First-principles data

[r²SCAN] O_i near the a-ZrO2/a-Al2O3 interface, 4.3 Å from interface 1 on the a-ZrO2 side, q = +2: 1 O + 2 Zr neighbours, q = -2: 3 Zr neighbours (remark: one site in one model; a metastable level in HSE06; the glass itself may hold the carrier; its depth differs with its charge; the same calculation in HSE06 missed its lab check): (+1/0) charge transition level above the VBM of amorphous ZrO2 = 0.22 eV, (-1/-2) charge transition level above the VBM of amorphous ZrO2 = 0.81 eV